Simulation summary

Cu3BS4 (I-42m) / r2SCAN / magnetization M 0.00 μ_B/atom
C4H6O2S2 (P-1, no. 2) / r²SCAN+rVV10 / magnetization M 0.00 μ_B/atom
ScNa3Cl6 (P21/c, no. 14) / r2SCAN / magnetization M 0.00 μ_B/atom
Ti3La4O12 (R-3, no. 148) / HSE06 / magnetization M 0.00 μ_B/atom